We ran LAK on r²SCAN geometries on an O atom (bonded to 3 In; 3.25 Å from the defect) at an O vacancy (charge 0; the missing O was bonded to 3 In and 1 Zn; nearest metals In at 1.8 Å, In at 2.1 Å, Zn at 2.4 Å, In at 2.4 Å and Ga at 2.9 Å) in amorphous indium gallium zinc oxide with an atomic ratio of In:Ga:Zn = 3:1:1 (remark: such values missed their lab check; a learned potential made the glass) and found that its ¹⁷O NMR quadrupolar coupling parameter C_Q is 3.51 MHz.

We ran RPBE on InP (P63mc) (wurtzite structure, in shear on (0001) along [2-1-10], other stresses relaxed) (remark: not checked against measurements) and found that its engineering shear strain at peak shear stress is 30.1 %.

We ran r²SCAN with semicore states on a Zn atom (bonded to 4 O at 1.91 to 2.09 Å) (the lower in coupling of 2 such) in amorphous indium gallium zinc oxide with an atomic ratio of In:Ga:Zn = 1:1:4 (quenched structure 6, no defects) (remark: such values missed their lab check; a learned potential made the glass) and found that its ⁶⁷Zn C_Q is 23.3 MHz.

We ran hybrid DFT (HSE06) on F substituting for Te neighboring a vacancy on the Cd sublattice in zinc blende cadmium(II) telluride (F-43m) (charge-state-specific ground-state geometry) (remark: not checked against measurements) and found that its lowest principal value of the defect elastic dipole, q = +1, Fermi energy at the valence-band maximum (expansion positive) is -5.7 eV, its elastic dipole P_mid (intermediate eigenvalue, positive for outward expansion of the crystal), charge +1, E_F = VBM is 1.5 eV and its elastic dipole tensor, max. principal value (q = +1, E_F at VBM, > 0 for expansion) is 3.1 eV.

When an O atom (neighbours In at 2.13 Å (which has 6 O), In at 2.15 Å (6 O), In at 2.21 Å (6 O), In at 2.46 Å (6 O)) in amorphous form of In2O3 (defect-free, melt-quenched sample 7, broadened by 1 eV, energy scale aligned to the experimental peak of ZnO) is calculated with r²SCAN with half a core hole (remark: not checked against measurements; a learned potential made the glass), the O K-edge XANES peak height (absolute cross section, peak 1 of 2) is 1.18 Mb and the O K-edge XAS peak cross-section (peak 2 of 2) is 1.07 Mb.

When the band of the O-H stretch of OH bonded to Ga (one mode per cell) at the reacting site after the step Ga-O-H* + HfCl4 → Ga-O-HfCl3* + HCl (earlier: GaMe3 binds at O-H and loses Me as CH4, then H2O replaces the grafted group's Me with OH, releasing CH4 (twice)) on α-cristobalite SiO2(101) with 4.9 single silanols per nm² (1.6 nm² cell) is calculated with r²SCAN+rVV10 (remark: not checked against measurements; the product may have lower forms), the IR band intensity per simulation cell (electric field along the surface normal) is 24 km/mol.

When a C atom (bonded to 3 H and N; C-N 1.47 Å; one of 3 alike) of intact adsorbed Hf(NEtMe)4 on Ru(0001)-p(2×2)-O (θ = 1/4, hcp sites) (adsorption density 0.57 nm⁻²) is calculated with r²SCAN on r²SCAN+rVV10 geometries, the atoms-in-molecules (AIM) charge on C in the ground state is 0.28 e, the C Bader charge (core-hole state, incl. hole charge) is -0.80 e, the ΔN_Bader of the adsorbate (core-hole state minus ground state, overestimates charge transfer) is 0.45 and the max–min spread in initial-state C 1s chemical shifts among like atoms is 0.17 eV.

We ran LAK on r²SCAN geometries on an In atom (bonded to 6 O at 2.07 to 2.46 Å) in amorphous indium zinc oxide with an atomic In:Zn ratio of 2:1 (quenched structure 7, no defects) (remark: such values missed their lab check, which had only other elements; a learned potential made the glass; the sign means little, as η is near 1) and found that its ¹¹⁵In NMR quadrupolar coupling parameter C_Q is -296 MHz.

We ran DFT (r2SCAN) on an In atom (bonded to 5 O; 3.85 Å from the defect) at interstitial H (charge -1; as a hydroxyl; nearest metals In at 2.4 Å, In at 2.7 Å, In at 2.8 Å, Ga at 2.9 Å and In at 3.4 Å) in amorphous indium gallium zinc oxide with an atomic ratio of In:Ga:Zn = 10:1:1 (remark: such values missed their lab check, which had only other elements; a learned potential made the glass; the structure isn't a minimum in HSE06; it may ionize in a larger cell; metals trap two of the electrons, and in HSE06 such forms are almost never as stable as charge +1; includes a lasting rearrangement of the glass) and found that its ¹¹⁵In NMR quadrupolar coupling parameter C_Q is -190 MHz and its quadrupolar asymmetry parameter η_Q is 0.76.

We ran DFT (r2SCAN) on Fe on Ta's site in Ta4N5 (I4/m) (rich limits set by the pure elements or spontaneous vacancies, ignoring other compounds) (remark: not checked against measurements) and found that its solution energy of Fe under Ta-rich conditions, relative to bulk Fe is 2.30 eV and its solution energy of Fe under N-rich conditions, relative to bulk Fe is 0.34 eV.

We ran DFT (r2SCAN) on vacancy-assisted Li migration in cubic columbium (Im-3m) (substitutional on the Nb site, paired with V_Nb) and found that its Bader charge on Li at the saddle point is 0.83 e, its m_Li at the TS is 0 μ_B, its relaxation volume at the saddle point is -10.1 Å^3 and its shortest Li-Nb interatomic distance at the saddle point is 2.81 Å.

When an ordered monolayer of the alkyne C12H5F17 (R-C≡CH → RCC* + ½ H2, R = 1H,1H,2H,2H-perfluorodecyl) on bare Rh(111) (2.68 molecules per nm², 1 per cell) is calculated with BEEF-vdW on rev-vdW-DF2 geometries (remark: not checked against measurements), the reaction energy per molecule relative to the uncoated surface and gas-phase molecules (negative = favorable) is -2.30 eV and the Φ_bare is 5.36 eV.

When an N atom (in H8NSi3; bonded to 3 Si) of the adsorbed product of the step N-H* + SiH3(NSi2H6) → N-SiH2(NSi2H6)* + H2 on β-Si3N4(0001) (6.0 NH2/nm², 6.0 NH/nm²) (adsorption density 0.67 nm⁻²) is calculated with PBEsol ΔSCF on r²SCAN+rVV10 geometries (remark: its lab check passed, but had no case like this; the product may have lower forms), the N 1s BE (vs. E_vac of the adsorbate-free surface, one-point calibration to experiment) is 402.35 eV and the ΔE_B(N 1s) relative to the substrate line is 1.80 eV.

We ran harmonic transition-state theory on r²SCAN+rVV10//rev-vdW-DF2 on the dissociation of Ni(CH3N(CH2)CH2CH2N(CH3)CH3)* into Ni* and CH3N(CH2)CH2CH2N(CH3)CH3* on Al-terminated NiAl(100) (remark: the same calculation in rev-vdW-DF2 missed its lab check on barriers; the barrier may be far too high, as the top wasn't joined to the reactant; no saddle, as the path falls straight to the products) and found that its log10 k_f(200 °C) in s⁻¹ is 4.2, its log10 k_f(300 °C) in s⁻¹ is 5.8, its log10 k_f(400 °C) in s⁻¹ is 6.9 and its log₁₀(k_−1/s⁻¹), reverse step, per site with θ = 1 for each reacting adsorbate, T = 300 °C is 10.2.

We ran PBE0-D3(BJ)/SMD//B3LYP-D4 on the aqueous HF + H3PO4 etch step that breaks the Si-O bond of the SiO2 model cluster Si(OH)F2-OSiH3 (associative reaction path, 1 M etchant as a preformed complex, 3 added explicit waters) (remark: this method missed its lab check) and found that its log10 of the Eyring rate constant per bond (s⁻¹) at 25 °C and 1 M preassociated etchant is 5.7.

We ran LAK on r²SCAN geometries on a Ga atom (bonded to 4 O; 3.19 Å from the defect) at an O vacancy with one H 4.0 Å away (charge +1; as H on metal; the missing O was bonded to 3 Ga; the metals nearest to the vacant site are Ga at 1.7 Å, Ga at 2.1 Å, Ga at 2.4 Å, Ga at 3.0 Å and Ga at 3.4 Å) in amorphous gallium zinc oxide with an atomic Ga:Zn ratio of 5:1 (remark: such values missed their lab check; a learned potential made the glass; includes a lasting rearrangement of the glass) and found that its ⁷¹Ga C_Q is -22.3 MHz.